Calculated properties

Al(N(CH3)2)2(Me-amd) on Al/Rh-terminated RhAl(110), Me-amd: N,N'-dimethylacetamidinate | detailed balance with unit sticking on rev-vdW-DF2 (remark: this method missed its lab check on binding energies) | log10(kd/s⁻¹) for desorption at 200 °C -3.2 | log10(kd/s⁻¹) for desorption at 300 °C 1.4 | log10(kd/s⁻¹) for desorption at 400 °C 4.6